{"compound": "bare TiN(100)", "system": "reaction C4H12NSi* + H2 → C4H13NSi + H* at a full inhibitor layer of bis(dimethylamino)dimethylsilane (bound by SiMe2(NMe2)2 → SiC4H12N* + C2H6N*; 1.1 per nm²), 1.78 nm² cell", "method": "r2SCAN+rVV10", "remark": "its electronic state is in doubt; other bonds change too", "Bader atomic charge of the Ti atom taking part in the reaction, at the transition state [e]": 1.90, "Bader atomic charge of the Si atom taking part in the reaction, at the transition state [e]": 2.94}